V_C near the SiO2/4H-SiC(11-20) interface, 5.3 Å into the 4H-SiC from interface 1, at a site bonded to 4 Si by DFT (r2SCAN) (remark: one site in one model; the same calculation in HSE06 missed its lab check) -> E(+2/+1) − E_V in terms of the 4H-SiC valence band edge 1.10 eV, E(+1/0) − E_V in terms of the 4H-SiC valence band edge 1.31 eV, E(0/-2) − E_V in terms of the 4H-SiC valence band edge 2.39 eV